- BaGa4O7 (space group Pmn21): r2SCAN meta-GGA ε∞ 3.28, ionic contribution to the dielectric constant 9.38, real part of the refractive index 1.81, birefringence magnitude 0.012, optical reflectivity at photon energies below Eg 0.083, electronic polarizability αe 17.6 Å³ per formula unit
- Sr7Mn4O15 (space group P21/c), at 600 K: r2SCAN+U lattice contribution to the thermal conductivity along a within one grain of size 100 nm 1.1 W/m-K, phonon thermal conductivity in the b direction inside one 100 nm grain 1.2 W/m-K, lattice contribution to the thermal conductivity along c within one grain of size 100 nm 1.3 W/m-K
- tetragonal Mg2SnSiP4 (space group I-4), negative charge carriers (e⁻): r2SCAN + SOC peak relaxation-time-normalized power factor at 300 K 8.7 ×10¹⁰ W/(m K² s), peak relaxation-time-normalized power factor at 600 K 31 ×10¹⁰ W/(m K² s), peak relaxation-time-normalized power factor at 900 K 57 ×10¹⁰ W/(m K² s)
- tetragonal Cr5Ge3 (space group I4/mcm): r2SCAN meta-GGA relative change in cell parameter a (%) for a relative volume change of 1% 0.30, % change in c per 1% change in cell volume 0.39
- monoclinic Ag2HgGeTe3S (space group Cm): r2SCAN+rVV10 and r2SCAN elastic modulus c11 44.4 GPa, elastic modulus c12 28.8 GPa, elastic modulus c13 36.0 GPa, elastic modulus c22 65.1 GPa, elastic modulus c23 33.4 GPa, elastic modulus c33 47.5 GPa
- hexagonal Ti6Si2B (space group P-62m): r2SCAN meta-GGA free-carrier plasma frequency 3.0 eV, r.m.s. band velocity at the Fermi level 0.32 ×10⁶ m/s, electronic density of states N(EF) for both spin directions 0.49 per eV per atom, dimensionless electron–phonon coupling (EPC) strength λ 0.20, λtr 0.24, λtr-weighted median phonon energy 28 meV
- monoclinic Y2MnScS6 (space group P2_1/c), at 300 K: r2SCAN meta-GGA cutoff frequency for 50% of the phonon heat transport 57 cm⁻¹, cutoff frequency for 90% of the phonon heat transport 192 cm⁻¹
- LaGaOS2 (space group Pbcm), at 300 K: r2SCAN meta-GGA phonon thermal conductivity (κph) 2.6 W/m-K, isotopically pure lattice thermal conductivity 2.6 W/m-K, κL at 100 nm grain size 2.0 W/m-K, thermal diffusivity of the lattice 1.3 mm²/s, isochoric heat capacity per unit volume 1.94 MJ/(m³ K), heat-capacity-weighted anharmonic linewidth (% of frequency) 2.0
- tetragonal spinel copper chromite, at 600 K: r2SCAN+U phonon thermal conductivity (κph) 3.3 W/m-K, isotopically pure lattice thermal conductivity 3.3 W/m-K, κL at 100 nm grain size 2.6 W/m-K, thermal diffusivity of the lattice 0.89 mm²/s, isochoric heat capacity per unit volume 3.75 MJ/(m³ K), heat-capacity-weighted anharmonic linewidth (% of frequency) 5.4
- NaHoSe2 (space group R-3m), at 600 K: r2SCAN+rVV10 50% thermal conductivity accumulation frequency at 100 nm grain size 67 cm⁻¹, 90% thermal conductivity accumulation frequency at 100 nm grain size 140 cm⁻¹
- triclinic CuVO3F (space group P-1): r2SCAN and HSE06 static εr 21.1
- Ba4ZrTi3O12 (space group I4mm): r2SCAN meta-GGA (remark: signs depend on the cell's orientation) NLO coefficient d31 5.79 pm/V, NLO coefficient d33 5.54 pm/V